{"compound": "GaAuSc", "space_group": "P63/mmc, #194", "method": "LDA", "electronic density of states near the Fermi level (within about 0.2 eV) [states/eV per atom]": 0.659}
{"compound": "Sn3Ti2S4Se6", "space_group": "Cm, #8", "system": "2D slab, 1 monolayer", "method": "r2SCAN+D3(BJ)", "remark": "doubtful", "E_vac − E_VBM [eV]": 6.12}